formula & space group & system & method & result \\
\hline
tetragonal TiIrRhIn & I-4m2 & - & PET-OMat-S (machine-learned potential) & min. optical phonon freq. at Γ (imag. as negative) 129.9 cm⁻¹ \\
trigonal MgLaAg$_{2}$Zn$_{2}$ & P-3m1 & - & r2SCAN+D3(BJ) & atomic volume 20 Å^3/atom \\
tetragonal V$_{3}$Pd$_{2}$ & I4/mmm & - & r2SCAN+SOC & atomic volume 14 Å^3/atom \\
trigonal LiPd$_{2}$Cu$_{9}$ & P-3m1 & - & DFT (LDA) & theoretical energy band gap 0.0 eV \\
cubic LiTaOsSi & F-43m & - & DFT-PBEsol & CBM effective mass 0.32 m₀ \\
trigonal BaSrAl$_{2}$Ga$_{2}$O$_{8}$ & P-3 & biaxially strained by +1% in the (0001) plane & DFT-r2SCAN & atomic volume 14 Å^3/atom \\
tetragonal Sr$_{2}$Zn$_{2}$OSe$_{2}$F$_{2}$ & I4/mmm & - & r2SCAN+D4 & E$_{f}$ -2.4 eV per atom \\
CH3Cl & Cmc21 & - & rVV10 & atomic volume 11 Å^3/atom \\
rhombohedral CGeSi$_{8}$ & R3m & - & DFT-PBEsol & elastic Debye temperature θ$_{D}$ 563.0 K \\
rhombohedral CdHg$_{4}$Zn$_{3}$Se$_{8}$ & R3m & - & Stillinger-Weber (force field) & G$_{VRH}$ 23.20 GPa; Young's modulus (Voigt–Reuss–Hill average) 61.36 GPa; C$_{11}$ 98.01 GPa; C$_{12}$ 44.27 GPa; C$_{13}$ 37.40 GPa; C$_{33}$ 86.72 GPa \\
hexagonal CaZnGe & P6$_{3}$/mmc & - & AM05 & min. optical phonon freq. at Γ (imag. as negative) 20.38 cm⁻¹ \\
tetragonal ordered W$_{2.5}$Mo$_{0.5}$Al & P-4m2 & - & EAM (force field) & min. optical phonon freq. at Γ (imag. as negative) 124.5 cm⁻¹ \\